DFT results

Ti₃CAs (Cmcm) | DFT (r2SCAN) | λ⟨ω²⟩ (r2SCAN, with any SOC correction): 407 meV² | logarithmic average phonon frequency ω_log in r2SCAN, including any spin-orbit correction: 29.7 meV
Zn₂Zr₃O₈(0001) slab (P6₃mc) | DFT (r2SCAN) (remark: may be polar) | surface energy per unit area: 0.6 J/m2
CaVSi₂O₆ (C2/c) | r2SCAN+U+rVV10 | bulk modulus B: 123 GPa
CdInPSe (R3m) | AMSET without the carriers' screening of phonons (r2SCAN's bands fitted to HSE06's, with spin-orbit coupling) | POP share of the total hole scattering rate at 600 K (pure crystal): 94 % | ratio of the maximum p-type power factor along the best axis to the worst-axis power factor at the same carrier concentration (AMSET, 600 K): 1.0 | AMSET best-axis power factor S²σ at optimal hole doping at 600 K: 19.8 μW/(cm K²) | AMSET electrical conductivity at 600 K for a hole concentration of 10¹⁹ cm⁻³: 33 S/cm | hole drift mobility μ computed using AMSET at a carrier density of 10¹⁹ cm⁻³ and 600 K: 21 cm2/V·s
La3BiO6 (R-3), gap: own, wavelength: 532, height: 106 | MPB, on r2SCAN | minimum waveguide pitch (two guides, λ = 532 nm): 742 nm
(NO2)TaF6 (Cmmm) | r2SCAN+rVV10 | magnetic moment per atom: 0.0 μB/atom
RbAgPS3 (C2/m), (100) surface | DFT (r2SCAN) | surface energy per unit area: 0.1 J/m2
ordered ScSb₀.₅P₀.₅ (P6₃/mmc) | r2SCAN, with independent particles | extinction coefficient k of the film at 365 nm: 2.34 | Re(ñ) of the film at 365 nm: 2.40
In2Zr5N3 (R-3m) | DFT (r2SCAN) | line resistivity at 8 nm linewidth and 300 K (square cross-section, r2SCAN with any spin-orbit coupling correction): 86.0 μΩ cm | electron transport relaxation time τ_tr at room temperature (Drude model, r2SCAN, incl. any SOC correction): 9.7 fs | phonon-limited resistivity at 77 K from the Ziman formula (r2SCAN, including any spin-orbit correction): 7.40 μΩ cm | plasma energy ħω_p calculated with r2SCAN, including any SOC shift: 2.81 eV | temperature coefficient of the phonon-limited resistivity at room temperature (r2SCAN, with any spin-orbit correction): 0.405 % per K | ratio of the largest to the smallest principal resistivity: 1.22
BaYCuS₃(0 1 1) slab (Cmcm) | DFT (r2SCAN) | surface energy per unit area: 0.6 J/m2
KTa₃S₆ (P6̄2m) | DFT (r2SCAN) | smallest principal plasma frequency ħω_p: 0.10 eV | ratio of the second-largest to the largest principal plasma energy: 1 | solar-weighted absorptance of a planar surface: 74 % | visible light transmission (VLT) at 200 nm film thickness: 27 % | plasmonic figure of merit −ε′/ε″ at 555 nm: 0.00 | R(555 nm): 22 %
Ba₂ZnAs₂ (Ibam) | phonons at Γ and the response to a field (r2SCAN+rVV10) | relative permittivity ε_r (static, AMSET input): 19.8 | effective polar phonon frequency in energy units: 21 meV
TaNb₄Sb₄ (I4/m) | r2SCAN+rVV10 | bulk modulus B: 108 GPa
Mg₂Ni₃Sn₂ (R3m) | r2SCAN+rVV10 | V/N: 16 Å^3/atom
3R-Nb₂CS₂ | r2SCAN, from the Fermi surface | mean intraband plasma frequency: 3.92 eV
ordered ZnSe₀.₂₅S₀.₇₅ (Pmn2₁) | r2SCAN+rVV10 | shear modulus G: 33 GPa | Young's modulus E: 87 GPa
V8Ru (I4/mmm) | DFT (r2SCAN) | formation enthalpy: -0.2 eV per atom
Sc₂UO₆ (P4₂/mnm) | hybrid DFT (HSE06) | formation enthalpy: -3.5 eV per atom
Sc3ZrO (P4/mmm) | r2SCAN+rVV10 | shear modulus G: 38 GPa | Young's modulus E: 99 GPa
K₂PdSe₂ (Immm) | perturbation theory (r2SCAN) | ε_∞ used in AMSET: 5.9
TiCrC₂ (P6₃/mmc) | DFT (r2SCAN) (remark: only rough, in a semimetal) | ratio of the second-largest to the largest principal plasma energy: 0.99
Ho₂Pt₂O₇ pyrochlore | TASK (remark: 4f levels left out) | calculated band-gap energy: 2.0 eV
α-CuInSe₂(1 1 0) slab | DFT (r2SCAN) | surface energy per unit area: 0.4 J/m2
Th₃In₂C (Cmmm) | r2SCAN, harmonic | min ω_opt(Γ) (r2SCAN, < 0 if imaginary): 50 1/cm | largest vibrational wavenumber at the Brillouin-zone centre (r2SCAN, LO shift omitted): 406 1/cm | lowest phonon frequency at cell-doubling wave vectors from r2SCAN (negative values denote imaginary modes): -24 1/cm | softest unstable phonon frequency calculated with the r2SCAN functional (negative, or 0 if there is none): -24 1/cm | maximum phonon frequency (r2SCAN): 459 1/cm